Fr3LaF6 (I4/m, no. 87) by PET-MAD-S 1.6+D3(BJ) (machine-learned potential) => V/N 26.8 Å³/atom
Ta4W4TiRu (P-1, no. 2) by PBEsol => enthalpy of formation -0.12 eV atom⁻¹
NaInSe2 (P-3m1) by PBEsol (remark: without LO-TO splitting) => highest-frequency Γ mode without LO–TO splitting 211 cm^-1
AlS (P63/mmc, no. 194) by sX-LDA => V/N 21.1 Å³/atom